Crystal  Case  Method  Remark  Hirshfeld-partitioned spin magnetization on Ca [μB]  Spin moment of the whole cell (N↑ − N↓) [μB]
one Ca atom on free-standing monolayer 1T-HfS2 with two S vacancies, one in each face and as close as they can be  where it lands  r²SCAN+rVV10  the spin state depends on the k-mesh  0.06  2